{"compound": "monoclinic HfO2", "system": "C_O–Li_i center, charge 0, spin 1/2, on the O site with 4 Hf at a mean 2.20 Å, about C1 symmetry, nucleus: Li with 4 O at 1.83 to 2.16 Å, 1 C at 2.09 Å and 2 Hf at 2.44 to 2.55 Å, part of the defect, 2.09 Å from the atom with the most spin", "method": "r2SCAN on HSE06 geometries", "⁷Li Fermi contact coupling A_iso [MHz]": -5.63, "axial component b of the ⁷Li hyperfine tensor (A∥ = A_iso + 2b) [MHz]": 1.65, "nuclear quadrupole coupling constant of lithium-7 [MHz]": 0.16, "Voronoi spin population of the atom [electrons]": -0.002}
{"compound": "alpha-quartz SiO2", "space_group": "P3221", "system": "Zr on Si's site next to interstitial Li, charge 0, spin 1/2, about C2 symmetry, nucleus: Li with 4 O at 1.82 to 2.00 Å and 1 Si at 2.59 Å, part of the defect, 2.91 Å from the atom with the most spin", "method": "DD-PBE0 on HSE06 geometries", "⁷Li Fermi contact coupling A_iso [MHz]": 8.23, "axial component b of the ⁷Li hyperfine tensor (A∥ = A_iso + 2b) [MHz]": 0.87, "nuclear quadrupole coupling constant of lithium-7 [MHz]": -0.16, "Voronoi spin population of the atom [electrons]": 0.005}